Calculated properties

Formula & Symmetry & Case & Method & Remark & Result \\
\hline
TaNi & P4/nmm & +1.5% (001) biaxial strain, out-of-plane dimension fixed & HSE06 & without LO-TO splitting & top optical phonon 222 cm⁻¹ \\
Ti$_5$Te & C2/m & - & HSE06 & - & volume 17.5 Å³ per atom \\
Al$_3$PAs$_2$ & I-4m2 & +1.6% (110) biaxial strain, out-of-plane dimension fixed & r2SCAN & without LO-TO splitting & top optical phonon 422 cm⁻¹ \\
Li$_2$TaNbO$_6$ & Amm2 & +1% (001) biaxial strain, out-of-plane dimension fixed & HSE06 & - & computed band gap 5.06 eV \\
SnSiGe$_3$O$_9$ & C2 & - & PBEsol & - & hole mass (harmonic mean over directions) 2.415 m_e; highest zone-centre vibration of the computed cell 911.4 cm⁻¹ \\
Sr2NI & P63/mmc & at 0.5 GPa & HISS+SOC & - & computed band gap 3.25 eV \\
CdHf$_3$N$_4$ & Pm-3m & - & r2SCAN & - & volume 12.0 Å³ per atom \\
In$_2$Ga$_2$AlSb$_5$ & I-4m2 & - & rVV10 & doubtful: it includes the strain energy of another functional's geometry & energy of formation -0.10 eV per atom \\
ZrFeRhGa & F-43m & +1.5% (001) biaxial strain, out-of-plane dimension fixed & HSEsol & - & lowest optical phonon at the zone centre (negative if imaginary) 184.9 cm⁻¹ \\
MoZn$_2$Al & P4/mmm & - & HISS+SOC & - & computed band gap 0.00 eV \\
WNb$_2$C$_3$ & Amm2 & - & PET-OMat-S (machine-learned potential) & - & volume 11.3 Å³ per atom \\
SrZn$_2$Al$_2$ & P4/mmm & - & HSE06 & - & energy of formation -0.24 eV per atom \\
InGa$_2$Al$_2$N$_5$ & I-4m2 & - & PET-OMat-S (machine-learned potential) & - & energy of formation -0.74 eV per atom \\
Hf$_2$PtS$_4$Se$_2$ & C2/m & - & r2SCAN & - & computed smallest direct gap 1.258 eV \\
SbAlPAs & R3m & - & MS-PBEl & - & computed band gap 0.00 eV \\
Ta$_3$Nb$_3$Ir$_2$ & R32 & - & MACE-MPA-0 (machine-learned potential) & - & bulk modulus 248 GPa \\